DFT results

Pt₂IrNiSi₄ [#6]
functional: DFT (LDA)
computed bandgap energy: 0.00 eV

rhombohedral perovskite KNbO₃, shear strain of +0.75% between the [112̄0] and [11̄00] directions
functional: DFT (LDA)
computed smallest direct gap: 2.430 eV